Calculations on grain-boundary diffusion of H in the bcc Mo Σ13 (431)[$\bar{1}$11] symmetric tilt boundary with RPBE (remark: the same calculation in r2SCAN missed its lab check) yield an interstitial H migration energy along [$\bar{1}$11] of 0.23 eV and an interstitial H migration energy along [2$\bar{5}$7] of 0.74 eV.